compound, space group, case, functional, remark, result
RbVBr3, "P63/mmc, no. 194", "point defect v_{V}⁰, 30-atom cell", hybrid DFT (HSE06), -, calculated widest band gap in the vicinity of the Fermi level 1.652 eV; M_tot per cell 13 μ_B; largest atomic spin magnetic moment 2.482 μ_B
YSeF, P4/nmm, "neutral Se vacancy, 24-atom cell", DFT (r2SCAN), doubtful: the result may have an error that comes from the set-up or the analysis, "avg. 1NN radial relaxation around the defect (+ outward, − inward) -0.034 angstrom"
BiTeO4, "C2, no. 5", "point defect Se_{Bi} (site 3 of 3), 1 in 4", DFT (PBEsol), -, cell length a 12.76 angstrom; lattice parameter b 5.696 angstrom; lattice constant c 10.31 angstrom; mean dopant–neighbour distance over the 5 closest atoms 2.048 angstrom; relative change in volume per atom 1.633 %
Ba2PdPH, P21/m, "(010) surface, 8.8 Å film", hybrid DFT (HSE06), -, surface energy 0.5 J/m2
Nb2TiVO8, "Cmmm, no. 65", -, MS0, -, mean density of states in a window of roughly ±0.4 eV centred on EF 0.282 states/eV per atom; degree of spin polarisation around EF 53.76 %; largest atomic spin magnetic moment 1.974 μ_B
TiNbSi4, C2/m, -, DFT (r2SCAN), -, min. internuclear distance 2.350 angstrom
ordered In0.125Ga0.75Al0.125Sb, "P1, no. 1", "point defect V_{Sb}⁰ (site 3 of 8), 32-atom cell, from the pure elements", hybrid DFT (HSE06), doubtful: it includes the strain energy of another functional's geometry, defect formation enthalpy ΔHf 3.2 eV
Zr5Ga3, P63/mcm, -, DFT (r2SCAN), -, mean density of states in a window of roughly ±0.4 eV centred on EF 0.865 states/eV per atom